compound; method; Sn-S bond length to the leaving ligand in the reactant [angstrom]; total WMBO to the leaving ligand; reciprocal of the compliance constant of the bond that breaks [N/m]; net charge on the dissociating ligand in the undissociated reactant from Bader analysis [e]; electronic dissociation energy to unrelaxed fragments [kJ mol⁻¹]
gas-phase reaction SnH3(SMe) → SnH3 + SMe; PBE0-D3(BJ); 2.396; 0.94; 195; -0.43; 293